{"formula": "clean (110) surface of tungsten", "case": "MoCl5 adsorbed on a full inhibitor layer of butyl(dimethylamino)dimethylsilane (bound by SiMe2(nBu)(NMe2) → SiC8H20N* + ½ H2; 2.0 per nm²), 1.48 nm² of surface per supercell", "xc": "r²SCAN+rVV10", "remark": "the inhibitors move aside, over an unknown barrier", "d_min(Cl_molecule–W_surface) [Å]": 2.43, "d_min(Mo_molecule–W_surface) [Å]": 2.63, "height of the precursor Mo atom above the topmost heavy atom of the undisturbed layer [Å]": -5.3, "sum of the Bader net atomic charges over the adsorbed molecule [e]": -2.02}